Computed values

## ordered Sr0.5Ca0.5S in #123
DFT (r2SCAN) results
formation energy per atom: -2.4 eV per atom

## LuNi5Sn in #62
r2SCAN+rVV10 results
formation energy per atom: -0.3 eV per atom

## Er2InTe in R-3m
DFT (r2SCAN) results
formation energy per atom: -1.0 eV per atom

## AgZn2AlSe4 in #82
DFT (r2SCAN) results
formation energy per atom: -0.8 eV per atom

## NaAg3HfS4 in #215
DFT (r2SCAN) results
formation energy per atom: -0.9 eV per atom

## In2V2O7 in #62
r2SCAN+U results
formation energy per atom: -2.2 eV per atom

## RbGeIO6 in #149
DFT (r2SCAN) results
formation energy per atom: -1.1 eV per atom

## Tm3Ir2Cd in P4/mmm
DFT (r2SCAN) results
formation energy per atom: -0.8 eV per atom

## Mg8Hg7GeO16 in C2/m
B3LYP results
formation energy per atom: -1.6 eV per atom

## Ca2Hg7 in #164
DFT (r2SCAN) results
formation energy per atom: -0.4 eV per atom

## Zn2GaO2N in Cmc21
B3LYP results
formation energy per atom: -1.3 eV per atom

## HgZn26O27 in #216
hybrid DFT (HSE06) results
formation energy per atom: -1.5 eV per atom

## Fe2Zn3 in #139
DFT (r2SCAN) results
formation energy per atom: 0.0 eV per atom

## HfAg in #129
DFT (r2SCAN) results
formation energy per atom: -0.1 eV per atom

## BaPdSn3 in #107
DFT (r2SCAN) results
formation energy per atom: -0.7 eV per atom

## Ba3SiO in Pnma
r2SCAN+rVV10 results
formation energy per atom: -1.4 eV per atom